Relaxed structures from a DFT study of the Si-terminated fluorite CoSi2(111) / 7 atomic planes of N-terminated rock-salt TaN(111) / Si-terminated fluorite CoSi2(111) junction

They can include metastable forms and reference structures, such as a clean host or a free molecule. Learned potentials proposed many of the starting structures, and made any amorphous part.

The stack (Co72N52Si144Ta39), relaxed in r2SCAN under constraints:
307
Lattice="11.2537 0 0 -5.6269 9.746 0 0 0 46" pbc="T T F"
Si 1.313 0.758 4.654
Si 5.064 0.758 4.654
Si 8.815 0.758 4.654
Si -0.563 4.007 4.654
Si 3.189 4.007 4.654
Si 6.94 4.007 4.654
Si -2.438 7.255 4.654
Si 1.313 7.255 4.654
Si 5.064 7.255 4.654
Co 1.313 2.924 5.426
Co 5.064 2.924 5.426
Co 8.815 2.924 5.426
Co -0.563 6.172 5.426
Co 3.189 6.172 5.426
Co 6.94 6.172 5.426
Co -2.438 9.421 5.426
Co 1.313 9.421 5.426
Co 5.064 9.421 5.426
Si -0.563 1.841 6.198
Si 3.189 1.841 6.198
Si 6.94 1.841 6.198
Si -2.438 5.09 6.198
Si 1.313 5.09 6.198
Si 5.064 5.09 6.198
Si -4.314 8.338 6.198
Si -0.563 8.338 6.198
Si 3.189 8.338 6.198
Si 1.313 2.924 7.728
Si 5.064 2.924 7.728
Si 8.815 2.924 7.728
Si -0.563 6.172 7.728
Si 3.189 6.172 7.728
Si 6.94 6.172 7.728
Si -2.438 9.421 7.728
Si 1.313 9.421 7.728
Si 5.064 9.421 7.728
Co -0.563 1.841 8.5
Co 3.189 1.841 8.5
Co 6.94 1.841 8.5
Co -2.438 5.09 8.5
Co 1.313 5.09 8.5
Co 5.064 5.09 8.5
Co -4.314 8.338 8.5
Co -0.563 8.338 8.5
Co 3.189 8.338 8.5
Si 1.313 0.758 9.272
Si 5.064 0.758 9.272
Si 8.815 0.758 9.272
Si -0.563 4.007 9.272
Si 3.189 4.007 9.272
Si 6.94 4.007 9.272
Si -2.438 7.255 9.272
Si 1.313 7.255 9.272
Si 5.064 7.255 9.272
Si -0.567 1.834 10.803
Si 3.187 1.844 10.798
Si 6.918 1.832 10.796
Si -2.436 5.099 10.803
Si 1.3 5.079 10.799
Si 5.073 5.078 10.802
Si -4.324 8.344 10.802
Si -0.558 8.323 10.799
Si 3.184 8.352 10.797
Co 5.041 0.734 11.574
Co 1.327 0.764 11.596
Co 8.785 0.776 11.598
Co -0.571 3.992 11.592
Co 3.184 4.006 11.57
Co 6.958 3.994 11.581
Co 1.325 7.244 11.571
Co 5.058 7.244 11.574
Co -2.45 7.271 11.583
Si 5.069 2.907 12.305
Si -0.569 6.17 12.32
Si 6.945 6.168 12.342
Si 1.299 9.4 12.344
Si 5.051 9.43 12.283
Si 1.303 2.928 12.356
Si 8.83 2.92 12.387
Si 3.183 6.168 12.35
Si -2.451 9.413 12.39
Si 5.044 0.713 13.825
Si 3.164 4.015 13.805
Si 7.012 3.977 13.824
Si 1.323 7.235 13.834
Si 5.027 7.283 13.815
Si 1.316 0.766 13.855
Si 8.769 0.783 13.871
Si -0.563 4.008 13.872
Si -2.44 7.269 13.859
Co 5.084 2.905 14.605
Co -0.563 6.179 14.601
Co 5.036 9.473 14.585
Co 1.335 2.96 14.747
Co 6.947 6.163 14.698
Co 1.243 9.376 14.678
Co 3.193 6.134 14.79
Co 8.834 2.967 14.894
Co -2.46 9.412 14.882
Si 5.116 5.067 15.026
Si 3.186 1.899 15.166
Si 3.201 8.343 15.23
Si 6.966 1.73 15.305
Si -0.503 1.833 15.318
Si 1.245 5.14 15.298
Si -2.383 5.167 15.318
Si -4.411 8.338 15.284
Si -0.577 8.269 15.332
Ta 6.662 3.805 16.794
Ta 3.611 4.152 16.867
Ta 4.932 1.214 17.011
Ta 4.759 9.367 17.134
Ta 5.652 6.439 17.161
N -0.328 1.611 17.304
N -4.748 8.376 17.29
Ta 1.68 2.078 17.37
Ta -1.708 3.082 17.436
Ta -2.796 8.74 17.421
Ta 2.668 7.281 17.547
N 5.056 3.033 17.726
N 3.031 0.768 18.041
N 3.928 5.86 17.977
N 7.118 5.424 18.111
N 7.951 2.41 18.178
N 1.93 3.761 18.158
N 5.907 0.036 18.303
N 3.189 9.057 18.277
N -1.086 4.615 18.384
N 1.019 6.753 18.413
N -1.806 7.446 18.425
Ta -2.563 5.753 19.197
Ta 7.693 0.829 19.324
Ta 0.781 4.933 19.431
Ta -0.071 8.215 19.382
N 1.076 0.281 20.548
N 9.151 1.063 20.625
N 6.447 1.721 20.701
N 3.245 2.559 20.734
N 0.278 3.404 20.695
N 5.461 4.754 20.654
N 2.274 5.42 20.727
N -0.518 6.216 20.726
N -3.549 6.916 20.689
N 4.579 7.727 20.673
N 1.445 8.639 20.686
N 8.525 4.19 20.751
N -1.353 9.122 20.767
Ta 5.024 2.962 21.414
Ta 4.133 6.017 21.455
Ta 6.317 8.442 21.524
Ta 2.958 0.761 21.643
Ta -0.129 1.556 21.664
Ta 7.175 5.277 21.74
Ta 3.328 8.936 21.887
Ta 2.032 3.677 22.043
Ta 8.019 2.232 22.085
Ta -1.103 4.518 22.084
Ta 1.101 6.68 22.146
Ta -1.982 7.532 22.116
Ta 0.241 9.723 22.158
N 5.041 9.531 22.636
N 4.544 1.277 22.721
N 1.497 1.929 22.721
N 2.888 7.222 22.739
N -3.292 8.784 22.708
N -1.454 2.713 22.806
N 7.668 0.504 22.909
N 6.609 3.525 22.908
N 3.806 4.204 22.884
N -2.396 5.757 22.927
N 5.719 6.218 22.944
N 0.697 4.978 22.973
N -0.183 7.97 22.987
Ta 5.322 4.678 24.06
N 4.959 2.919 25.451
N 1.92 3.748 25.549
N 7.029 5.115 25.48
N 4.104 5.802 25.457
N 6.327 8.068 25.541
N 2.813 0.584 25.632
N 7.864 2.086 25.558
N 3.153 8.866 25.625
N -1.112 4.425 25.653
N 1.057 6.757 25.944
N -1.882 7.3 25.934
N 0.056 9.579 25.939
Ta 3.291 2.445 26.133
Ta 4.517 7.512 26.107
Ta 8.287 3.918 26.165
Ta 9.054 0.792 26.431
N -0.26 1.385 26.372
Ta 6.114 1.617 26.444
Ta 0.216 3.359 26.442
Ta -3.653 6.794 26.417
Ta -4.407 9.741 26.422
Ta 2.38 5.493 26.46
Ta -0.592 6.115 26.984
Ta 1.435 8.478 26.987
Ta -1.622 9.045 26.986
Si -0.254 1.375 28.448
Si 5.379 4.62 28.4
Si 3.666 1.479 28.505
Si -2.29 4.718 28.525
Si 3.505 7.678 28.491
Si 7.367 1.252 28.596
Si 1.458 4.582 28.603
Si -3.955 8.033 28.585
Co 7.19 3.458 28.926
Co 3.462 3.637 28.935
Co 5.476 6.775 28.916
Si -0.254 7.876 28.856
Co 9.2 0.145 29.009
Co 1.71 0.43 29.005
Co -0.413 3.544 29.024
Co 5.465 0.291 29.145
Co 1.574 6.716 29.143
Co -2.169 6.874 29.148
Si 9.087 2.407 29.915
Si 1.601 2.513 29.916
Si 5.357 2.497 29.932
Si 3.541 5.707 29.927
Si 7.225 5.674 29.928
Si 5.436 8.943 29.908
Si -0.327 5.662 29.997
Si 1.701 8.912 29.995
Si -2.133 9.047 29.993
Si 1.636 0.336 31.425
Si 9.155 0.26 31.427
Si -0.294 3.533 31.433
Si 7.238 3.525 31.389
Si 3.493 3.564 31.39
Si 5.396 6.788 31.385
Si 5.404 0.307 31.479
Si -2.153 6.813 31.48
Si 1.618 6.761 31.479
Co 9.101 2.427 32.165
Co 1.61 2.496 32.165
Co 5.357 2.482 32.18
Co -0.28 5.695 32.22
Co 3.527 5.716 32.178
Co 7.24 5.681 32.177
Co 1.649 8.942 32.219
Co -2.129 8.989 32.218
Co 5.414 8.95 32.16
Si -0.252 1.374 32.973
Si 3.483 1.409 32.979
Si 7.232 1.376 32.98
Si -2.15 4.593 32.979
Si 1.632 4.64 32.979
Si 5.373 4.626 32.993
Si -3.996 7.858 32.98
Si -0.254 7.874 32.978
Si 3.535 7.872 32.979
Si 1.62 2.459 34.504
Si 5.371 2.459 34.504
Si 9.122 2.459 34.504
Si -0.256 5.708 34.504
Si 3.495 5.708 34.504
Si 7.246 5.708 34.504
Si -2.132 8.956 34.504
Si 1.62 8.956 34.504
Si 5.371 8.956 34.504
Co -0.256 1.376 35.276
Co 3.495 1.376 35.276
Co 7.246 1.376 35.276
Co -2.132 4.625 35.276
Co 1.62 4.625 35.276
Co 5.371 4.625 35.276
Co -4.007 7.873 35.276
Co -0.256 7.873 35.276
Co 3.495 7.873 35.276
Si 1.62 0.293 36.048
Si 5.371 0.293 36.048
Si 9.122 0.293 36.048
Si -0.256 3.542 36.048
Si 3.495 3.542 36.048
Si 7.246 3.542 36.048
Si -2.132 6.791 36.048
Si 1.62 6.791 36.048
Si 5.371 6.791 36.048
Si -0.256 1.376 37.578
Si 3.495 1.376 37.578
Si 7.246 1.376 37.578
Si -2.132 4.625 37.578
Si 1.62 4.625 37.578
Si 5.371 4.625 37.578
Si -4.007 7.873 37.578
Si -0.256 7.873 37.578
Si 3.495 7.873 37.578
Co 1.62 0.293 38.35
Co 5.371 0.293 38.35
Co 9.122 0.293 38.35
Co -0.256 3.542 38.35
Co 3.495 3.542 38.35
Co 7.246 3.542 38.35
Co -2.132 6.791 38.35
Co 1.62 6.791 38.35
Co 5.371 6.791 38.35
Si 1.62 2.459 39.121
Si 5.371 2.459 39.121
Si 9.122 2.459 39.121
Si -0.256 5.708 39.121
Si 3.495 5.708 39.121
Si 7.246 5.708 39.121
Si -2.132 8.956 39.121
Si 1.62 8.956 39.121
Si 5.371 8.956 39.121

The stack (Co72N52Si144Ta39), relaxed in r2SCAN under constraints:
307
Lattice="11.2537 0 0 -5.6269 9.746 0 0 0 46" pbc="T T F"
Si 1.876 1.083 6.017
Si 5.627 1.083 6.017
Si 9.378 1.083 6.017
Si 0 4.332 6.017
Si 3.751 4.332 6.017
Si 7.502 4.332 6.017
Si -1.876 7.58 6.017
Si 1.876 7.58 6.017
Si 5.627 7.58 6.017
Co 0 0 6.789
Co 3.751 0 6.789
Co 7.502 0 6.789
Co -1.876 3.249 6.789
Co 1.876 3.249 6.789
Co 5.627 3.249 6.789
Co -3.751 6.497 6.789
Co 0 6.497 6.789
Co 3.751 6.497 6.789
Si 0 2.166 7.56
Si 3.751 2.166 7.56
Si 7.502 2.166 7.56
Si -1.876 5.414 7.56
Si 1.876 5.414 7.56
Si 5.627 5.414 7.56
Si -3.751 8.663 7.56
Si 0 8.663 7.56
Si 3.751 8.663 7.56
Si 0 0 9.091
Si 3.751 0 9.091
Si 7.502 0 9.091
Si -1.876 3.249 9.091
Si 1.876 3.249 9.091
Si 5.627 3.249 9.091
Si -3.751 6.497 9.091
Si 0 6.497 9.091
Si 3.751 6.497 9.091
Co 0 2.166 9.862
Co 3.751 2.166 9.862
Co 7.502 2.166 9.862
Co -1.876 5.414 9.862
Co 1.876 5.414 9.862
Co 5.627 5.414 9.862
Co -3.751 8.663 9.862
Co 0 8.663 9.862
Co 3.751 8.663 9.862
Si 1.876 1.083 10.634
Si 5.627 1.083 10.634
Si 9.378 1.083 10.634
Si 0 4.332 10.634
Si 3.751 4.332 10.634
Si 7.502 4.332 10.634
Si -1.876 7.58 10.634
Si 1.876 7.58 10.634
Si 5.627 7.58 10.634
Si 0.019 2.194 12.149
Si 7.496 2.176 12.133
Si 3.756 8.645 12.134
Si 0.001 8.668 12.14
Si 3.75 2.169 12.161
Si -1.873 5.385 12.165
Si 1.894 5.388 12.165
Si 5.599 5.381 12.163
Si -3.782 8.68 12.156
Co 9.396 1.094 12.892
Co -1.889 7.582 12.874
Co 1.886 7.556 12.932
Co 5.591 7.551 12.939
Co 1.858 1.121 13.006
Co 5.644 1.105 13.004
Co 0.037 4.336 13.007
Co 3.743 4.299 13.026
Co 7.477 4.295 12.987
Si 1.916 9.739 13.487
Si -1.86 3.238 13.63
Si 7.49 6.489 13.601
Si -1.884 9.744 13.581
Si 5.606 9.726 13.613
Si -0.025 6.521 13.659
Si 5.625 3.262 13.828
Si 3.724 6.475 13.78
Si 1.863 3.248 13.86
Si 9.355 1.083 15.176
Si 3.757 4.29 15.247
Si 5.588 7.45 15.226
Si -2.008 7.608 15.156
Si 1.893 7.632 15.208
Si 1.737 1.109 15.305
Si 5.445 1.224 15.289
Si 7.51 4.243 15.284
Si 0.055 4.45 15.288
Co 7.376 0.101 15.669
Co 7.538 6.412 15.838
Co 5.518 9.64 15.834
Co -2.011 9.717 15.806
Co -1.781 3.239 15.863
Co -0.106 6.785 15.936
Co 3.689 6.498 16.154
Co 1.829 3.267 16.403
Co 5.662 3.271 16.365
Si 3.518 8.79 16.639
Si -0.115 1.961 16.729
Si 7.644 2.132 16.671
Si -1.721 5.37 16.671
Si 1.636 5.736 16.725
Si -4.005 8.467 16.71
Si -0.069 8.984 16.71
Si 6.114 5.422 17.104
Si 3.412 1.625 17.157
Ta 3.729 4.325 17.759
N 4.488 6.178 18.012
N 4.715 2.523 18.118
N -1.199 4.661 18.308
N 7.904 2.171 18.428
N 1.363 6.329 18.394
N 6.444 8.319 18.445
N 3.28 8.94 18.42
N -0.24 1.46 18.452
N 1.948 3.588 18.476
N 0.187 9.541 18.457
N 2.79 0.767 18.613
N 7.121 5.256 18.583
N -1.958 7.491 18.64
Ta -0.045 7.606 19.05
Ta 6.364 3.445 19.062
Ta -1.516 2.87 19.543
Ta 4.984 9.316 19.465
Ta 7.471 0.415 19.621
Ta 1.405 2.052 19.563
Ta 0.589 4.747 19.599
Ta 5.759 6.522 19.637
Ta 3.063 7.097 19.552
Ta -3.108 8.707 19.601
Ta -2.383 5.682 19.688
Ta 4.531 1.075 19.78
N 6.354 1.895 20.62
N 9.34 0.948 20.715
N 5.426 4.593 20.747
N 1.465 8.321 20.662
N 8.25 3.856 20.763
N -0.549 6.36 20.765
N -3.733 6.972 20.823
N 1.057 0.193 20.876
N 2.319 5.355 20.855
N -1.435 9.187 20.944
N 3.18 2.285 20.988
N 0.243 3.043 20.972
N 4.625 7.894 20.981
Ta -1.099 4.471 21.817
Ta 4.13 5.987 21.824
Ta 7.963 2.123 22.025
Ta 5.036 2.871 21.955
Ta 7.145 5.164 22.061
Ta 1.158 6.781 22.083
Ta -1.967 7.514 22.105
Ta 3.117 9.027 22.146
Ta 0.338 9.694 22.131
Ta -0.298 1.329 22.222
Ta 2.029 3.688 22.205
Ta 6.426 8.213 22.229
Ta 2.701 0.534 22.286
N 9.62 2.818 23.188
N 3.871 4.224 23.214
N 6.563 3.495 23.324
N 0.561 4.934 23.264
N -2.202 5.721 23.263
N 5.783 6.333 23.294
N 2.822 7.128 23.349
N 4.491 1.149 23.366
N 1.432 1.849 23.374
N -0.175 7.905 23.362
N 4.943 9.381 23.42
N 1.836 9.65 23.747
N -3.699 9.007 23.87
Ta 9.13 1.045 24.447
Ta -3.601 6.96 24.413
Ta 6.358 1.666 24.452
Ta 0.085 3.052 24.504
Ta 8.296 4.051 24.478
Ta 2.36 5.208 24.506
Ta 4.545 7.614 24.498
Ta -1.624 9.071 24.508
Ta 3.113 2.553 24.563
Ta 5.134 4.705 24.807
Ta -0.537 6.036 24.768
Ta 1.57 8.494 25.39
Ta 1.024 0.057 25.507
N -1.201 4.38 25.455
N 7.042 5.258 25.559
N 7.965 2.384 25.672
N 4.919 2.881 25.676
N -1.863 7.317 25.704
N 5.744 0.027 25.773
N 2.869 0.685 25.832
N -0.456 1.468 25.764
N 1.696 3.6 25.751
N 1.18 6.51 25.787
N 3.847 6.02 25.867
N 6.273 7.763 25.919
N 3.501 9.092 25.852
Si 6.557 6.293 27.046
Si 10.127 0.142 27.19
Si 2.646 6.56 27.188
Si 8.195 3.144 27.343
Si 4.746 3.167 27.421
Si 0.974 3.513 27.384
Si -1.44 6.816 27.418
Si 6.155 0.176 27.517
Si 2.791 0.234 27.57
Co 2.588 8.727 27.725
Co -0.937 2.289 27.787
Co 4.567 5.487 27.785
Co 0.626 5.737 27.755
Co -4.893 8.836 27.798
Co 2.703 2.405 28.286
Co -3.028 5.461 28.297
Co 6.485 2.199 28.482
Si -1.078 4.439 28.547
Co -1.193 8.793 28.511
Si 8.413 1.126 28.649
Si 4.49 7.702 28.715
Si 0.768 7.758 28.703
Si 0.798 1.243 28.787
Si 2.58 4.627 28.77
Si 6.299 4.45 28.867
Si -3.187 7.698 28.864
Si 4.491 1.265 29.008
Si -1.207 2.387 30.178
Si 4.39 5.649 30.237
Si 0.592 5.661 30.18
Si 2.511 8.855 30.202
Si -5.037 8.892 30.253
Si 2.472 2.438 30.481
Si -3.227 5.697 30.492
Si 6.162 2.458 30.621
Si -1.352 8.976 30.658
Co 8.105 1.32 30.888
Co -1.3 4.568 30.865
Co 2.445 4.654 31.035
Co 0.572 7.846 30.96
Co 4.337 7.82 31.013
Co 0.576 1.315 31.056
Co -3.204 7.844 31.138
Co 4.314 1.374 31.227
Co 6.185 4.612 31.154
Si 0.556 3.522 31.841
Si 6.267 0.239 31.896
Si 9.943 0.245 31.851
Si 2.403 0.263 31.922
Si 8.131 3.485 31.868
Si 4.287 3.572 31.909
Si -1.273 6.706 31.87
Si 2.449 6.786 31.866
Si 6.171 6.777 31.899
Si 0.578 1.335 33.398
Si 4.329 1.335 33.398
Si 8.081 1.335 33.398
Si -1.298 4.584 33.398
Si 2.454 4.584 33.398
Si 6.205 4.584 33.398
Si -3.173 7.833 33.398
Si 0.578 7.833 33.398
Si 4.329 7.833 33.398
Co 2.454 0.252 34.17
Co 6.205 0.252 34.17
Co 9.956 0.252 34.17
Co 0.578 3.501 34.17
Co 4.329 3.501 34.17
Co 8.081 3.501 34.17
Co -1.298 6.75 34.17
Co 2.454 6.75 34.17
Co 6.205 6.75 34.17
Si -1.298 2.418 34.941
Si 2.454 2.418 34.941
Si 6.205 2.418 34.941
Si -3.173 5.667 34.941
Si 0.578 5.667 34.941
Si 4.329 5.667 34.941
Si -5.049 8.916 34.941
Si -1.298 8.916 34.941
Si 2.454 8.916 34.941
Si 2.454 0.252 36.472
Si 6.205 0.252 36.472
Si 9.956 0.252 36.472
Si 0.578 3.501 36.472
Si 4.329 3.501 36.472
Si 8.081 3.501 36.472
Si -1.298 6.75 36.472
Si 2.454 6.75 36.472
Si 6.205 6.75 36.472
Co -1.298 2.418 37.243
Co 2.454 2.418 37.243
Co 6.205 2.418 37.243
Co -3.173 5.667 37.243
Co 0.578 5.667 37.243
Co 4.329 5.667 37.243
Co -5.049 8.916 37.243
Co -1.298 8.916 37.243
Co 2.454 8.916 37.243
Si 0.578 1.335 38.015
Si 4.329 1.335 38.015
Si 8.081 1.335 38.015
Si -1.298 4.584 38.015
Si 2.454 4.584 38.015
Si 6.205 4.584 38.015
Si -3.173 7.833 38.015
Si 0.578 7.833 38.015
Si 4.329 7.833 38.015

The stack (Co72N52Si144Ta39), relaxed in r2SCAN under constraints:
307
Lattice="11.2537 0 0 -5.6269 9.746 0 0 0 46" pbc="T T F"
Si 1.876 1.083 6.5
Si 5.627 1.083 6.5
Si 9.378 1.083 6.5
Si 0 4.332 6.5
Si 3.751 4.332 6.5
Si 7.502 4.332 6.5
Si -1.876 7.58 6.5
Si 1.876 7.58 6.5
Si 5.627 7.58 6.5
Co 0 0 7.272
Co 3.751 0 7.272
Co 7.502 0 7.272
Co -1.876 3.249 7.272
Co 1.876 3.249 7.272
Co 5.627 3.249 7.272
Co -3.751 6.497 7.272
Co 0 6.497 7.272
Co 3.751 6.497 7.272
Si 0 2.166 8.043
Si 3.751 2.166 8.043
Si 7.502 2.166 8.043
Si -1.876 5.414 8.043
Si 1.876 5.414 8.043
Si 5.627 5.414 8.043
Si -3.751 8.663 8.043
Si 0 8.663 8.043
Si 3.751 8.663 8.043
Si 0 0 9.574
Si 3.751 0 9.574
Si 7.502 0 9.574
Si -1.876 3.249 9.574
Si 1.876 3.249 9.574
Si 5.627 3.249 9.574
Si -3.751 6.497 9.574
Si 0 6.497 9.574
Si 3.751 6.497 9.574
Co 0 2.166 10.345
Co 3.751 2.166 10.345
Co 7.502 2.166 10.345
Co -1.876 5.414 10.345
Co 1.876 5.414 10.345
Co 5.627 5.414 10.345
Co -3.751 8.663 10.345
Co 0 8.663 10.345
Co 3.751 8.663 10.345
Si 1.876 1.083 11.117
Si 5.627 1.083 11.117
Si 9.378 1.083 11.117
Si 0 4.332 11.117
Si 3.751 4.332 11.117
Si 7.502 4.332 11.117
Si -1.876 7.58 11.117
Si 1.876 7.58 11.117
Si 5.627 7.58 11.117
Si 0.042 2.197 12.615
Si 3.742 2.176 12.635
Si 7.43 2.171 12.609
Si 5.595 5.402 12.634
Si -1.868 5.453 12.646
Si 3.76 8.603 12.611
Si -3.723 8.657 12.645
Si -0.021 8.665 12.646
Si 1.87 5.39 12.65
Co 9.366 1.069 13.307
Co 7.464 4.343 13.413
Co 5.646 7.532 13.448
Co 1.881 7.553 13.423
Co 1.887 1.105 13.475
Co 5.573 1.1 13.505
Co 3.747 4.317 13.488
Co -1.866 7.597 13.523
Co 0.01 4.344 13.56
Si 9.331 3.216 13.89
Si 1.883 9.737 13.981
Si 5.605 9.737 13.956
Si -3.718 6.485 14.241
Si 3.74 6.484 14.237
Si 1.906 3.251 14.297
Si 5.628 3.277 14.27
Si 0.018 6.551 14.269
Si -1.907 9.745 14.302
Si 9.42 1.093 15.553
Si 1.873 1.146 15.748
Si 7.555 4.304 15.672
Si 5.65 7.471 15.699
Si 1.958 7.654 15.698
Si 5.516 1.192 15.766
Si 3.787 4.338 15.778
Si 0.236 4.48 15.811
Si -1.849 7.62 15.83
Co -1.682 3.3 16.04
Co 5.616 9.699 16.136
Co 7.484 0.134 16.163
Co -3.616 6.365 16.605
Co 3.754 6.526 16.596
Co 0.113 6.745 16.627
Co 3.564 0.003 16.723
Co 5.734 3.313 16.727
Co 1.95 3.24 16.769
Si -0.036 2.055 17.001
Si 7.795 2.23 16.991
Si 3.681 8.823 17.021
Si -1.627 5.302 17.052
Si -3.983 8.545 17.087
Si 0.047 8.997 17.136
Si 5.7 5.475 17.237
Si 3.782 2.151 17.359
Si 1.916 5.585 17.363
N 4.509 6.013 18.513
N 4.871 2.946 18.62
N 2.073 4.18 18.594
N 7.209 5.531 18.589
N 3.144 0.935 18.704
N -0.139 1.576 18.723
N 8.137 2.28 18.734
N -1.169 4.762 18.698
N 1.228 6.694 18.711
N -4.7 8.464 18.767
N 3.477 9.062 18.771
N 0.35 9.672 18.792
N -1.76 7.639 19.045
Ta 6.698 3.608 19.217
Ta 1.624 2.31 19.406
Ta -2.957 8.979 19.745
Ta 3.193 7.195 19.846
Ta -1.34 2.972 19.887
Ta 3.811 4.498 19.901
Ta 0.554 5 19.869
Ta -2.465 5.922 19.893
Ta 0.08 7.895 19.875
Ta 5.124 9.526 19.872
Ta 7.611 0.561 19.973
Ta 5.97 6.686 19.952
Ta 4.84 1.237 20.079
N 6.551 2.257 20.802
N 3.333 2.633 20.955
N 0.623 3.208 21.031
N 5.614 4.689 20.962
N 1.31 0.439 21.051
N 9.518 1.09 21.056
N 8.489 4.052 21.059
N 2.393 5.494 21.143
N -3.605 7.357 21.149
N 1.814 8.501 21.051
N -0.657 6.319 21.175
N -1.378 9.279 21.25
N 4.686 7.984 21.257
Ta -0.908 4.458 22.154
Ta 7.234 5.361 22.171
Ta 0.007 1.653 22.328
Ta 8.069 2.262 22.287
Ta 4.261 6.102 22.265
Ta 1.264 6.85 22.312
Ta 2.985 1.008 22.379
Ta 5.19 2.911 22.356
Ta 6.051 0.021 22.455
Ta 2.207 3.735 22.495
Ta -1.983 7.614 22.525
Ta 3.244 9.117 22.513
Ta 6.403 8.252 22.612
N -1.471 2.889 23.489
N 6.863 3.634 23.531
N 0.738 5.029 23.46
N -2.215 5.739 23.484
N 4.062 4.347 23.593
N 5.953 6.459 23.62
N 2.925 7.25 23.577
N -0.089 7.98 23.577
N 5.105 9.625 23.565
N 1.615 1.867 23.717
N -3.227 9.045 23.685
N 4.655 1.219 23.76
N 7.557 0.075 24.031
Ta 9.32 1.165 24.634
Ta 6.493 1.831 24.729
Ta 0.334 3.205 24.742
Ta 2.435 5.383 24.748
Ta -3.468 7.039 24.75
Ta 3.267 2.662 24.876
Ta 8.533 4.128 24.869
Ta -0.437 6.238 24.877
Ta -1.491 9.134 24.897
Ta 5.248 5.074 25.253
Ta -4.556 9.691 25.311
N -0.982 4.521 25.723
Ta 1.767 8.666 25.663
N -0.176 1.527 25.794
N 5.107 3.106 25.915
N 7.241 5.304 25.862
N 1.222 6.731 25.907
N 2.901 0.691 26.023
N 8.134 2.505 25.994
N 5.895 0.147 26.103
N 1.814 3.697 26.101
N -1.654 7.389 26.072
N 3.726 5.971 26.318
N 3.52 9.52 26.342
N -4.475 7.889 26.427
Ta 4.713 7.83 26.648
Si 10.476 0.713 27.253
Si 6.818 6.242 27.329
Si 2.357 6.608 27.391
Si 8.374 3.167 27.736
Si 4.962 3.268 27.676
Si 0.967 3.627 27.737
Si 2.895 0.378 27.765
Si -1.302 6.908 27.809
Si 6.245 0.292 27.858
Co 4.678 5.551 28.083
Co 2.626 8.824 28.095
Co -4.748 9.015 28.108
Co 2.87 2.596 28.43
Co 0.719 5.709 28.546
Co -0.919 2.353 28.669
Co -2.925 5.596 28.725
Co -1.127 8.95 28.832
Co 6.59 2.307 28.859
Si 1.03 1.373 29.014
Si 8.474 1.159 29.107
Si -1.053 4.517 29.062
Si 0.799 7.862 29.066
Si 4.527 7.878 29.135
Si 2.679 4.731 29.156
Si 4.539 1.415 29.336
Si 6.391 4.567 29.272
Si -3.092 7.861 29.252
Si 4.398 5.808 30.584
Si 2.499 8.989 30.595
Si -5.018 9.078 30.563
Si 2.505 2.63 30.709
Si -1.373 2.606 30.839
Si 0.569 5.831 30.776
Si -3.259 5.873 30.901
Si 6.121 2.616 30.979
Si -1.406 9.13 30.977
Co 8.009 1.448 31.338
Co 0.549 1.528 31.256
Co 0.549 8.047 31.345
Co -1.356 4.782 31.412
Co 2.47 4.803 31.432
Co 4.356 7.987 31.37
Co 6.145 4.77 31.539
Co -3.256 8.032 31.533
Co 4.263 1.532 31.58
Si 9.94 0.404 32.226
Si 0.571 3.684 32.233
Si 2.447 6.955 32.244
Si 6.185 0.407 32.3
Si 2.35 0.462 32.272
Si 4.273 3.708 32.298
Si 8.054 3.651 32.28
Si -1.311 6.931 32.275
Si 6.152 6.934 32.291
Si 0.549 1.505 33.783
Si 4.3 1.505 33.783
Si 8.052 1.505 33.783
Si -1.327 4.754 33.783
Si 2.425 4.754 33.783
Si 6.176 4.754 33.783
Si -3.202 8.003 33.783
Si 0.549 8.003 33.783
Si 4.3 8.003 33.783
Co 2.425 0.422 34.555
Co 6.176 0.422 34.555
Co 9.927 0.422 34.555
Co 0.549 3.671 34.555
Co 4.3 3.671 34.555
Co 8.052 3.671 34.555
Co -1.327 6.92 34.555
Co 2.425 6.92 34.555
Co 6.176 6.92 34.555
Si -1.327 2.588 35.326
Si 2.425 2.588 35.326
Si 6.176 2.588 35.326
Si -3.202 5.837 35.326
Si 0.549 5.837 35.326
Si 4.3 5.837 35.326
Si -5.078 9.086 35.326
Si -1.327 9.086 35.326
Si 2.425 9.086 35.326
Si 2.425 0.422 36.857
Si 6.176 0.422 36.857
Si 9.927 0.422 36.857
Si 0.549 3.671 36.857
Si 4.3 3.671 36.857
Si 8.052 3.671 36.857
Si -1.327 6.92 36.857
Si 2.425 6.92 36.857
Si 6.176 6.92 36.857
Co -1.327 2.588 37.628
Co 2.425 2.588 37.628
Co 6.176 2.588 37.628
Co -3.202 5.837 37.628
Co 0.549 5.837 37.628
Co 4.3 5.837 37.628
Co -5.078 9.086 37.628
Co -1.327 9.086 37.628
Co 2.425 9.086 37.628
Si 0.549 1.505 38.4
Si 4.3 1.505 38.4
Si 8.052 1.505 38.4
Si -1.327 4.754 38.4
Si 2.425 4.754 38.4
Si 6.176 4.754 38.4
Si -3.202 8.003 38.4
Si 0.549 8.003 38.4
Si 4.3 8.003 38.4
